Calculated properties

| Compound | Symmetry | Case | Functional | Remark | Average electron effective mass [m0] | experimental value |
|---|---|---|---|---|---|---|
| boron monophosphide | P63/mmc, #194 | +1.5% biaxial strain in (0001), no Poisson relaxation | rev-vdW-DF2 | - | 0.55 | unstrained BP (zincblende, F-43m): electron mass = 0.67 m_e (300 K) |
| monoclinic indium orthotantalate | - | +2% biaxial strain parallel to (010) | WC | - | 1.01 | - |
| ramsdellite titanium(IV) oxide | - | uniaxially strained by -1.5% along [010] | hybrid DFT (HSE06) | - | 2.31 | unstrained TiO2 (anatase, I41/amd): electron mass = 1 m_e (approximate) |
| ZrTeHI | R3m | - | r2SCAN+rVV10+SOC | - | 0.66 | - |
| GeSi5 | C222, #21 | +1.5% biaxial strain parallel to (001) | hybrid DFT (HSE06) | - | 0.26 | - |
| C6F6 | P21/c, #14 | - | r2SCAN+D3(BJ) | - | 0.68 | - |
| YLuSc2O6 | P-3m1, #164 | - | DFT (LDA) | - | 0.89 | - |
| C8H6N2O2Se4 | P-1, #2 | +1.6% biaxial strain in (100), no Poisson relaxation | DFT (LDA) | doubtful | 0.67 | - |
| ruthenium tetraoxide | C2/c, #15 | - | BEEF-vdW | - | 2.93 | - |
| arsenious sulfide | P21/m, #11 | - | DFT (LDA) | - | 0.21 | - |
| oxygen | C2/m, #12 | P = 4.5 GPa | rev-vdW-DF2 | doubtful | 1.26 | - |
| BaSbH | P1, #1 | -3% biaxial strain parallel to (010) | DFT (r2SCAN) | doubtful | 0.16 | - |
| HgTl2PbBr4 | C2/m, #12 | -1.5% biaxial strain parallel to (100) | WC | - | 0.30 | - |
| dibarium germanate | Ama2, #40 | - | SCAN | - | 0.41 | - |
| In2Ga4SeS5 | Cm | +1.8% shear strain between [010] and [100] | rev-vdW-DF2 | - | 0.15 | - |
| La3POS2 | C2/m | - | DFT (r2SCAN) | - | 1.17 | - |